Within HISS, the nitrogen-on-oxygen substitutional defect in Ga2O3 (amorphous) (at an O site originally bonded to Ga at 1.84 Å, Ga at 1.84 Å, Ga at 1.91 Å) (remark: a learned potential made the glass; not checked against measurements, and a related check on crystals missed; one site in one model; may include the glass's own relaxation) is found to have a (+/−) thermodynamic transition level below the conduction band edge of 2.52 eV and a (+/−) thermodynamic transition level above the valence band edge of 2.16 eV.

low-density amorphous InGaZnO4 (5.53 g/cm³) containing one interstitial O2 molecule (at a site beside a void where it rests at charge 0 as a triplet O2 molecule, with O bonded to no metal, and O bonded to Zn at 2.28 Å) was studied in HISS (remark: a learned potential made the glass; not checked against measurements, and a related check on crystals missed; one site in one model), where its (0/2−) thermodynamic transition level below the conduction band edge equals 0.88 eV, its (0/−) thermodynamic transition level below the conduction band edge equals 1.31 eV and its (−/2−) thermodynamic transition level below the conduction band edge equals 0.45 eV.